First-principles data

| compound | symmetry | case | functional | remark | result |
|---|---|---|---|---|---|
| HfPt | P4/nmm | - | HISS | - | DOS near E_F (about ±0.2 eV) 0.571 states/eV per atom; Fermi velocity averaged over the Fermi surface 4.950 10⁵ m/s |
| MgCdZn₂Te₄ | I4̄ | - | PBEsol | - | one-third of the trace of the high-frequency dielectric tensor 7.990; n_∞ (orientational average) 2.827 |
| 4H-stannic sulfide | P6₃mc | - | sX-LDA | - | average volume per atom 22.4 Å^3/atom |
| CaLa₂Hg₃ | P4/mmm | - | HISS | - | lowest zone-center optical phonon frequency (negative if imaginary) 42.90 1/cm |
| MgCdO₂ | Pmmn | - | r2SCANh | - | calculated band-gap energy 2.41 eV |
| Te2Se | P63mc | +1% uniaxial strain along [1-100] | DSH | - | calculated E_g^dir 0.843 eV |
| Co₂Pt₈ZnCd | I4/mmm | under 5 GPa | HSE06 | - | net spin moment 0.46 μB per atom |
| Lu₃Al | Pm3̄m | cell parameters taken from La₃Al | WC | - | DOS near E_F (about ±0.2 eV) 1.008 states/eV per atom; Fermi velocity averaged over the Fermi surface 3.484 10⁵ m/s |
| CdRh2O4 | Fd-3m | - | PET-MAD-S 1.6 (machine-learned potential) | - | average volume per atom 12.1 Å^3/atom |
| BaCa₃Si₈ | R32 | - | r2SCAN+rVV10+SOC | - | formation energy -0.40 eV per atom |
| Ga₄Ge₂TeSe | I4̄ | - | PBEsol+D3 | doubtful: the gap is so narrow that the bands may be inverted | m_e* 0.02 mₑ |
| BaSrMgIn | F4̄3m | - | PET-OMat-S (machine-learned potential) | - | polycrystalline longitudinal sound velocity 3.211 km/s; transverse elastic wave velocity in the polycrystal 1.872 km/s; Debye temperature from elastic wave velocities 185.2 K |
| VCr₃B₈ | P6/mmm | - | r²SCAN | - | crystallographic density D_x 5.197 g cm⁻³; nearest-neighbor distance averaged over all atoms 1.906 Å; lattice constant a 5.953 Å; c 3.055 Å; average distance from V to its 12 nearest neighbors 2.306 Å; average distance from Cr to its 12 nearest neighbors 2.297 Å |
| HfNb3C2N2 | P3m1 | - | PBEsol | - | electron-phonon resistivity at 300 K 44.0 μΩ-cm |
| sodium ozonide | P2₁ | - | MACE-MPA-0 (machine-learned potential) | - | lowest zone-center optical phonon frequency (negative if imaginary) 54.77 1/cm |
| HfZrV₁₀ | C2/m | - | optB88-vdW | - | calculated band-gap energy 0.00 eV |
| TiZrSSe₃ | P1 | - | rVV10 | - | lattice constant a 3.675 Å; lattice constant b 6.378 Å; c 7.077 Å; crystallographic density D_x 4.779 g cm⁻³; nearest-neighbor distance averaged over all atoms 2.526 Å; average distance from Ti to its 6 nearest neighbors 2.590 Å |
| NaInTe2 | C2 | - | PET-MAD-S 1.6 (machine-learned potential) | - | lowest zone-center optical phonon frequency (negative if imaginary) 46.60 1/cm |
| YAlB | Cmcm | cell parameters taken from YAlC | r2SCAN+D3(BJ) | - | DOS near E_F (about ±0.2 eV) 0.563 states/eV per atom |
| Zr4CuGa | I422 | - | HISS | - | average volume per atom 19.8 Å^3/atom |
| MgZn₂S₂Te | P3m1 | - | r²SCAN | - | crystallographic density D_x 4.078 g cm⁻³; nearest-neighbor distance averaged over all atoms 2.426 Å; lattice constant a 4.060 Å; c 9.894 Å; average Mg-site bond length (4 nearest neighbors) 2.460 Å |
| In2Al4N3As3 | P3m1 | - | N12 | - | DOS near E_F (about ±0.4 eV) 0.071 states/eV per atom |
| TiIrZnAl | F4̄3m | - | evGW@r2SCAN | - | calculated band-gap energy 0.67 eV |
| ScAsS₃Se | P1 | - | HSE06 | - | calculated E_g^dir 1.872 eV |
| Sn₄S₂TeSe | Pm | - | rVV10 | - | bulk modulus 27 GPa |
| Al₃GaTiO₈ | Cm | - | PBEsol | - | average volume per atom 10.5 Å^3/atom |
| V₂SbS | R3m | - | r2SCAN+rVV10 | - | DOS near E_F (about ±0.2 eV) 1.092 states/eV per atom; Fermi velocity averaged over the Fermi surface 2.547 10⁵ m/s |
| CaScS₂ | P6₃/mmc | - | PET-OMAD-S (machine-learned potential) | - | average volume per atom 19.2 Å^3/atom |
| SrNi₂Cu₃ | P6/mmm | - | PBEsol | - | formation energy -0.03 eV per atom |
| KSrRhF₆ | P312 | - | AM05 | - | formation energy -2.67 eV per atom |
| ScTaC₂ | R3̄m | - | PBEsol | without LO-TO splitting | highest optical phonon frequency at Γ 715 1/cm |
| MgAuIn | F4̄3m | - | LDA | - | DOS near E_F (about ±0.2 eV) 0.381 states/eV per atom; Fermi velocity averaged over the Fermi surface 10.95 10⁵ m/s; polycrystalline shear modulus in the Voigt-Reuss-Hill approximation 23.06 GPa; Hill-averaged Young's modulus 63.16 GPa; single-crystal elastic constant C11 109.1 GPa; single-crystal elastic constant C12 66.30 GPa |